First-principles data

Task: estimate the evGW@r2SCAN result for PbSn$_{4}$O$_{9}$ in C2, monoclinic.
Answer: theoretical E$_{g}$ 4.67 eV

Task: estimate the SevenNet-0+D3(BJ) (machine-learned potential) result for CdZn3O4 in R-3m.
Answer: lowest optical phonon frequency at Γ (imaginary shown as negative) 72.27 cm⁻¹

Q: What does MS2 give for Ne in Fm-3m, cubic?
A: The m$_{e}$* is 0.76 mₑ.
As measured, Ne (solid, Fm-3m) has an electron mass of 0.5 m_e (from Wannier series of CH3I impurity, impurity exciton spectra).

Q: What does B3PW91 give for W4S6TeSe in P1?
A: The theoretical E$_{g}$ is 1.89 eV.

Task: estimate the DFT-PBEsol result for Fe$_{6}$SnSi in P4/mmm, tetragonal (+1.2% axial strain in the [110] direction).
Answer: cell length a 3.985 Å, unit-cell parameter c 5.990 Å, density 8.412 g/cm3, average nearest-neighbor distance 2.456 Å, d$_{min}$(Fe–first shell) 2.417 Å and maximum distance from Fe to its first-shell neighbors 2.995 Å

Task: estimate the rev-vdW-DF2 result for PdO2F5 in P1 (at 0.5 GPa) (remark: doubtful).
Answer: real refractive index (589 nm) 1.641 and absorption index k at 589 nm 1.575

Q: What does DFT-r2SCAN give for Sn5STe4 in Imm2 (+3% biaxial strain in the (100) plane)?
A: The maximum distance from Sn to its first-shell neighbors is 3.780 Å and the ε$_{⊥}$ (normal to the (100) plane) is -1.623 %.

Task: estimate the DFT (LDA) result for TlNbOBr4 in C2 (+1.6% biaxial strain in the (010) plane).
Answer: directionally averaged hole effective mass (harmonic mean) 0.550 mₑ

Task: estimate the WC result for BaCaN4 in C2 (+4.5% shear strain between [001] and [010]).
Answer: density of electronic states g(E) within roughly 0.2 eV on either side of the Fermi level 0.441 states/eV per atom

Task: estimate the SCAN+rVV10 result for Au$_{2}$PBi in I-42d, tetragonal (same cell size and shape as In$_{2}$PBi).
Answer: theoretical E$_{g}$ 0.00 eV

Q: What does DFT-PBEsol give for Mg$_{2}$SnSiN$_{4}$ in I-4, tetragonal (+1% axial strain in the [001] direction)?
A: The ⟨ε$_{⊥}$⟩ is -0.394 %.

Q: What does DFT-HSE06 give for SrSiF$_{6}$ in R-3, rhombohedral (same cell size and shape as SrGeF$_{6}$) (remark: doubtful)?
A: The theoretical direct gap E$_{g}$,dir is 9.199 eV and the directionally averaged hole effective mass (harmonic mean) is 7.426 mₑ.

Task: estimate the DFT-r2SCAN result for Ca$_{3}$Au$_{2}$AgIn$_{3}$ in P-62m, hexagonal (remark: doubtful).
Answer: density of electronic states g(E) within roughly 0.2 eV on either side of the Fermi level 0.493 states/eV per atom

Task: estimate the DFT (LDA) result for Fe$_{7}$Al in I4/mmm, tetragonal.
Answer: net magnetization 1.54 μ_B/atom

Task: estimate the DFT-PBEsol result for rocksalt YSe.
Answer: density of electronic states g(E) within roughly 0.2 eV on either side of the Fermi level 0.489 states/eV per atom and average Fermi velocity 8.536 10⁵ m/s

Task: estimate the DFT-PBEsol result for Cs$_{2}$AlGaS$_{4}$ in C2, monoclinic.
Answer: G$_{Hill}$ 5.07 GPa, Young's modulus (Voigt–Reuss–Hill average) 13.60 GPa, polycrystalline Poisson's ratio ν (Hill average) 0.342, isotropic aggregate V$_{P}$ 2.650 km s⁻¹ and isotropic aggregate V$_{S}$ 1.300 km s⁻¹

Task: estimate the SevenNet-0 (machine-learned potential) result for TiPdAu$_{6}$ in C2/m, monoclinic (-2% axial strain in the [100] direction).
Answer: elastic strain energy 1.065 meV atom⁻¹ and uniaxial normal stress (compression negative) -1.010 GPa

Task: estimate the PET-OMat-S (machine-learned potential) result for Sr$_{2}$Mn$_{4}$SnSi$_{3}$ in Amm2, orthorhombic.
Answer: lowest optical phonon frequency at Γ (imaginary shown as negative) 83.29 cm⁻¹

Task: estimate the DFT-PBEsol result for Hg3Be2Se4Te in R3m.
Answer: volume per atom 24.9 Å3/atom

Q: What does r2SCAN+rVV10 give for SnReMoS$_{6}$ in P3m1, trigonal?
A: The volume per atom is 19.6 Å3/atom.

Task: estimate the MN12-SX result for Cs$_{3}$SO$_{4}$H in P-43m, cubic.
Answer: theoretical E$_{g}$ 2.57 eV

Task: estimate the vdW-DF2 result for Ga4BAs4Sb in R3m.
Answer: density of electronic states g(E) within roughly 0.2 eV on either side of the Fermi level 0.057 states/eV per atom

Q: What does DFT-HSE06 give for In$_{2}$Ga$_{3}$P$_{5}$ in Imm2, orthorhombic ((100) biaxial strain, ε = -0.8%)?
A: The cell length a is 3.999 Å, the b-axis lattice constant is 19.84 Å, the unit-cell parameter c is 5.584 Å, the density is 4.451 g/cm3, the average nearest-neighbor distance is 2.387 Å and the d$_{min}$(Ga–first shell) is 2.349 Å.

Task: estimate the DFT-PBEsol result for BAl$_{3}$As$_{2}$P$_{2}$ in Pm, monoclinic.
Answer: bulk modulus 89 GPa

Task: estimate the MACE-MPA-0 (machine-learned potential) result for Zr$_{3}$NO in R-3, rhombohedral.
Answer: G$_{Hill}$ 84.80 GPa, Young's modulus (Voigt–Reuss–Hill average) 221.2 GPa, single-crystal elastic constant C11 304.9 GPa, single-crystal elastic constant C12 126.3 GPa, single-crystal elastic constant C13 135.3 GPa and single-crystal elastic constant C33 290.9 GPa

Q: What does EAM (force field) give for Ti2FePd9 in P4/mmm (+1.5% shear strain between [001] and [100])?
A: The elastic strain energy is 0.656 meV atom⁻¹ and the shearing stress is 0.922 GPa.

Task: estimate the DFT-PBEsol result for CuAlTe$_{2}$ in Pmn2$_{1}$, orthorhombic (remark: without LO-TO splitting).
Answer: highest-frequency Γ mode without LO–TO splitting 344 cm⁻¹

Q: What does DFT-PBEsol give for SiGa in I-4m2, tetragonal?
A: The formation enthalpy is 0.21 eV per atom.

Q: What does r2SCAN+rVV10 give for TaW$_{3}$Pt$_{2}$ in Cmmm, orthorhombic?
A: The formation enthalpy is -0.18 eV per atom.

Q: What does DFT-PBEsol give for tetragonal HgO?
A: The formation enthalpy is -0.22 eV per atom.
Experimentally, HgO (Pnma) has a formation enthalpy of -0.4688 eV/atom (yellow form).

Task: estimate the PET-OMat-S (machine-learned potential) result for Mn$_{3}$CoPtNi$_{7}$ in Pmm2, orthorhombic.
Answer: volume per atom 11.7 Å3/atom

Q: What does DFT-r2SCAN give for La$_{4}$Co$_{2}$Cu in R-3m, rhombohedral?
A: The formation enthalpy is 0.03 eV per atom.